Computed values

m-zirconium oxide, carbon on the oxygen site next to strontium on the zirconium site, charge +1, spin 1/2, on the O site with 3 Zr at a mean 2.09 Å, about C1 symmetry, nucleus: Zr with 7 O at 2.02 to 2.42 Å and 1 C at 2.77 Å, 2.77 Å from the atom with the most spin by HSE06 hybrid DFT (remark: this charge is never the stable one; the isotropic part is numerically unsure by about 3 MHz; the isotropic part lacks core polarization) → isotropic ⁹¹Zr hyperfine coupling a 6.02 MHz